First-principles data

- AlCu (P4/mmm, tetragonal): r2SCAN electronic DOS in a window of about ±0.4 eV centered on the Fermi energy 0.265 states/eV per atom
- Mo3CrN4 (P-3m1): PBEsol electronic DOS in a window of about ±0.4 eV centered on the Fermi energy 0.503 states/eV per atom
- TaVMo8Ge3Si3 (C2, monoclinic): LDA electronic DOS in a window of about ±0.4 eV centered on the Fermi energy 0.659 states/eV per atom
- SnSi7Ge7C (R3m, rhombohedral): LDA electronic DOS in a window of about ±0.4 eV centered on the Fermi energy 0.098 states/eV per atom, Hill-averaged shear modulus GH 54.57 GPa, polycrystalline Young's modulus (Hill) 135.2 GPa, highest phonon frequency at q = 0 for the cell used in the calculation 538.0 cm-1, excess enthalpy over a mechanical mixture of I-4m2 SnSi7Ge8 and I-4m2 SnSi7C8 125.3 meV/atom, Poisson's ratio (Voigt–Reuss–Hill average) 0.239